First-principles data

* 2H-WSe2, complex formed by a H interstitial defect and an O-for-Se substitution, 2H polytype, at the measured lattice, charge 0, C3v symmetry, local vibrational mode: the 2nd highest of 4, a bend or wag of H across its bond to O, 2-fold degenerate: r²SCAN fraction of the mode's kinetic energy localized on the defect's H atom 0.84, fraction of the mode's kinetic energy localized on the defect's O atom 0.16
* In on Al's site near the interface of Al2O3 on As-terminated In0.5Ga0.5As(001), 0.2 Å into the amorphous Al2O3 from interface 1, the upper As-terminated (001) face of In0.5Ga0.5As against Al2O3, at a site bonded to 1 As + 4 O: TASK (remark: one site in one model; shallow levels aren't counted; includes a wider rearrangement of the stack) preferred charge state in the p-type limit (Fermi level at the In0.5Ga0.5As VBM) 0.00 e, stable charge state at the CBM of In0.5Ga0.5As -2 e
* Ti_4/β-Si3N4(10-10) with surface NH2 and NH densities of 4.5 and 4.5 nm⁻², respectively, unreacted with the surface: r²SCAN+rVV10 (remark: this method missed its lab check; may include a change of the surface itself; rests on an intact structure that is metastable against reacting with the surface; the flat form isn't level) energy of the heaped or upright form relative to the flat-lying form -0.43 eV
* non-crystalline SnO2, reaction Sn-O + H2O → Sn-OH + H-O of one molecule with one Sn-O bond, at one 2.22 Å bond picked as typical, with the attacked Sn bonded to 7 O, and the leaving O to 3 Sn at angles of 113° and 139° to the bond: rev-vdW-DF2 on r²SCAN+rVV10 geometries (remark: the same calculation in r2SCAN+rVV10 missed its lab check on reaction energies; a learned potential made the glass; other bonds change too; the search is unsure in glasses with a metal; the attacked bond doesn't fully break) ΔE_r with respect to the isolated gas molecule and the empty glass host (exothermic if < 0) 0.89 eV
* MoSi2 (P6222), C40 structure, in shear on (11-21) along [1-100], other stresses relaxed: RPBE (remark: not checked against measurements; treated as a metal, though r2SCAN gives it a small gap) engineering shear strain at peak shear stress 19.6 %
* GaF3(01-12) + 1 GaF3 unit, ligand transfer F* + Si(CH3)4 → CH3* + SiF(CH3)3, which hands CH3 to the added Ga atom (originally bonded to 6 F), 2.01 nm² cell: rev-vdW-DF2//r²SCAN+rVV10 (remark: r2SCAN+rVV10 missed its lab check on barriers; a higher saddle may lie on the way; a surface atom is also pulled from its site; the barrier may be largely the molecule's release from another site; the product has a lower form; the saddle covers only part of the step; the saddle may be that of another motion) maximum energy climb along the path through desorption, from any state to a later one 1.20 eV
* A-type La2O3, complex formed by an Y-for-La substitution and a Si-for-La substitution, charge +1, C1 but nearly Cs symmetry, local vibrational mode: the 3rd highest of 4, mainly a stretch of O-Si: r²SCAN (remark: its lab check passed, but had no case like this) Δω_harm (²⁸Si→³⁰Si at defect Si) -4.0 cm⁻¹
* an antiparallel bilayer of CdI2-type ZnI2 midway between AbC AcB and AbC BaC stacking, sites lettered from the bottom, anions in capitals: LDA (remark: not checked against measurements) energy measured from that of the AbC AcB stacking sequence 15.60 meV per unit cell, d_int (distance between the layers' facing atomic planes) 3.505 Å
* reaction SiCl* → Cl* + Si* on Si-terminated NiSi2(111) precovered with 15.6 Si per nm², 1.15 nm² cell: harmonic transition-state theory on r²SCAN+rVV10//rev-vdW-DF2 (remark: the same calculation in rev-vdW-DF2 missed its lab check on clean surfaces' barriers; the surface itself rearranges; the barrier may be too high, as the path starts above the reactants' lowest state) log10 of the forward rate constant in s⁻¹ at 200 °C 2.7, log10 of the forward rate constant in s⁻¹ at 300 °C 4.5, log10 of the forward rate constant in s⁻¹ at 400 °C 5.7, log10 of the site-normalized backward rate constant in s⁻¹ at unit coverages, 300 °C 6.2
* a-InGaZnO4 functionalized with OH at 6.9 groups/nm², surface O atom (bonded to H and In, and to Al of the adsorbate; 0.7 Å above the adsorbate-free surface's top heavy atom) beside the adsorbed product of the step O-H* + O-AlMeCl* → (O)2AlCl* + CH4 (earlier: AlMe2Cl monomer binds at O-H and loses Me as CH4), coverage 0.86 per nm²: r²SCAN on r²SCAN+rVV10 geometries (remark: one small patch, and a learned potential made the glass; the surface is metastable, as it has a lower form; the product may have lower forms) Q_Bader of O (ground state) -1.41 e, Bader charge on core-ionised O, counting the hole's positive charge -0.99 e
* amorphous GeSe2, reaction Ge-Se + HCl → Ge-Cl + H-Se of one molecule with one Ge-Se bond, at the bond with the lowest transition state found: rev-vdW-DF2 on r²SCAN+rVV10 geometries (remark: barely checked against measurements; a learned potential made the glass; probably about 0.2 eV too low, to judge by coupled cluster on molecules) barrier to reaction from the molecule's energetically most favourable state beside the bond 0.57 eV
* one substitutional molybdenum atom on the titanium sublattice 2.8 Å beneath the Si/Ti-terminated (131) facet of TiSi2 in the C54 structure, axes a < b < c: RPBE on rescaled rev-vdW-DF2 geometries (remark: the same calculation in rev-vdW-DF2 missed its lab check on pure metals) Mo_Ti defect formation energy with chemical potentials from solid Mo and solid Ti 0.18 eV, energy of the impurity at this site relative to the same kind of site 4.6 Å deep (negative means more stable here) 0.05 eV
* conversion of one MoCl4(g) with 2 BH3(g) to Mo(s), releasing 2 BHCl2(g) and 2 H2(g): ωB97M(2) with measured sublimation enthalpies (remark: the same calculation in ωB97M-V missed its lab check) ΔH_r at 298 K -3.70 eV
* WC (P-6m2, No. 187), vanadium diffusion by exchange with a vacancy, on W's site, paired with a vacancy of W: PBEsol on r²SCAN geometries (remark: not checked against measurements; activation energies built on it missed their lab check) migration energy in the (001) plane 3.80 eV, E_m (3D), upper bound 4.24 eV, peak energy of the highest impurity–vacancy exchange step, measured from the most strongly bound impurity–vacancy pair 2.89 eV
* rock-salt AlN co-doped with 8.33 at.% Zn and 8.33 at.% Ge (cation basis), stress-free, one quasi-random Al40Zn4Ge4N48 cell: r²SCAN+rVV10 (remark: not checked against measurements) unit-cell dimension a 4.070 Å
* a-InGaO (In:Ga = 1:1), O atom (neighbours In at 2.09 Å (which has 5 O), In at 2.13 Å (6 O), Ga at 2.19 Å (5 O), In at 2.23 Å (6 O)), defect-free, quenched sample 2, rearranged to a lower form, 1 eV broadening, energy scale calibrated to ZnO's measured peak: LAK with a full core hole on r²SCAN geometries (remark: not checked against measurements; a learned potential made the glass) maximum cross-section σ_max of the 1st of 2 O K-edge absorption peaks 1.08 Mb, O K-edge XAS intensity at the top of peak 2 of 2 (as a cross section) 0.88 Mb